Computed values

| Formula | Symmetry | Functional | Remark | Result |
|---|---|---|---|---|
| Ga5PtPdSr | Imm2 | DFT (r2SCAN) | - | volume 18.8 Å³ per atom |
| Ga3YSr | Cmcm | DFT (r2SCAN) | - | elastic constant (C44) 45.7 GPa; elastic constant (C55) 43.6 GPa; elastic constant (C66) 31.7 GPa |
| ZnCuCsS2 | Cmme | hybrid DFT (HSE06) | - | calculated band gap 3.19 eV |
| CdYbRb2As2 | P-4m2 | hybrid DFT (HSE06) | - | calculated least direct gap 1.00 eV; calculated band gap with spin-orbit coupling 0.55 eV; calculated least direct gap with spin-orbit coupling 0.60 eV |
| InPd4Mg2Sb | R-3m | DFT (r2SCAN) | metallic, and in good metals electrons carry most of the heat | bulk over shear modulus 3.57; longitudinal sound speed 4.34 km/s; transverse sound speed 1.96 km/s; mean sound speed 2.21 km/s; Debye temperature 257 K; minimum lattice thermal conductivity 0.70 W/(m K) |
| Sn2Rh2Ce | P4/nmm | DFT (r2SCAN) | - | states at the Fermi level per eV per atom of its element (Ce 5d) 0.71; states at the Fermi level per eV per atom of its element (Ce 4f) 0.48; states at the Fermi level per eV per atom of its element (Rh 4d) 0.48; states at the Fermi level per eV per atom of its element (Sn 5s) 0.043; states at the Fermi level per eV per atom of its element (Sn 5p) 0.40 |
| BaCa3S4 | P63/mmc | r2SCAN+rVV10 | - | energy above hull 40 meV/atom; cohesive energy 5.08 eV/atom; density 3.22 g/cm³ |
| C4H8Cl2NpO3 | C2/c | r2SCAN+rVV10 | - | bulk modulus 16 GPa |
| Al2ZnPt5 | Cmmm | DFT (r2SCAN) | - | elastic constant (C44) 127 GPa; elastic constant (C55) 98.1 GPa; elastic constant (C66) 116 GPa |
| PaBeBa2S5 | P21 | r2SCAN+rVV10 | - | sizes of spin moments (with spin-orbit coupling, Pa) 0.82 μB |
| Pd2YLa | P21/m | DFT (r2SCAN) | - | unscreened plasma energy of free electrons 3.84 eV; least unscreened plasma energy over polarisations 2.96 eV; lowest plasmon 10.99 eV; sunlight absorbed by an opaque piece 45 %; daylight through a 10 nm film 31 %; width of hyperbolic range 0.00 eV |
| C18H8N4Se2Te2 | P-1 | r2SCAN+rVV10 | - | electrons per atom (filled shells, Te 5s) 1.7; band centre from the Fermi level (filled shells, Te 5s) -11.17 eV; electrons per atom (filled shells, Te 5p) 3.4; band centre from the Fermi level (filled shells, Te 5p) -3.69 eV; electrons per atom (filled shells, Se 4p) 3.7; band centre from the Fermi level (filled shells, Se 4p) -4.35 eV |
| Ga9Ir2La3 | Immm | DFT (r2SCAN) | - | resistivity times mean free path along worst axis 35.8 ×10⁻¹⁶ Ω m² |
| NpCuTlTe3 | Cmcm | r2SCAN+rVV10 shifted to the HSE06 gap | - | refractive index at long wavelengths 3.33; electronic permittivity 11.1; refractive index at 589 nm 3.33; birefringence at long wavelengths 0.285; birefringence at 589 nm 0.186; onset of direct absorption at 1 per μm 1.37 eV |
| RhMg11Ca | C2/m | DFT (r2SCAN) | - | unscreened plasma energy of free electrons 4.35 eV; least unscreened plasma energy over polarisations 4.04 eV; lowest plasmon 10.87 eV; plasmonic quality −ε1/ε2 at 633 nm 1.1; sunlight absorbed by an opaque piece 23 %; daylight through a 10 nm film 27 % |
| BaNaP3O6N3H3 | C2/m | r2SCAN shifted to the HSE06 gap | - | onset of direct absorption at 1 per μm 7.69 eV; calculated onset above band gap 1.10 eV; onset of direct absorption at 10 per μm 8.27 eV; direct absorption at 589 nm 0.00 per μm; efficiency of an ideal solar cell 0.5 μm thick by direct absorption 0.0 % |